Simulation summary

Task: estimate the HSE06 result for Na3AsSe4 (I-43m).
Answer: density ρ 3.787 g/cm^3, mean nearest-neighbour (NN) spacing 2.586 Å, lattice constant a 7.388 Å and mean As-site bond distance (CN = 4) 2.324 Å